Calculated properties

| Crystal | Theory | Remark | Migration barrier on the upper terrace, by hopping [eV] | Hopping activation energy along the base of the step [eV] | Step-edge crossing barrier for a downward hop, referenced to the adatom at the upper edge [eV] | ESB for a descending hop (descent transition state relative to terrace transition state) [eV] | Interlayer diffusion barrier by the exchange (push-out) mechanism, from the upper step edge [eV] | Ehrlich-Schwoebel (ES) barrier, exchange mechanism, as descent saddle minus terrace saddle [eV] |
|---|---|---|---|---|---|---|---|---|
| single ruthenium adatom at a B step with a triangular microfacet on Ru(0001), with Al in every third edge site | RPBE | the same calculation in r2SCAN+rVV10 missed its lab check on barriers; functionals disagree on its spin; the added element's arrangement is assumed | 0.782 | 0.611 | 0.693 | 0.162 | 0.312 | -0.218 |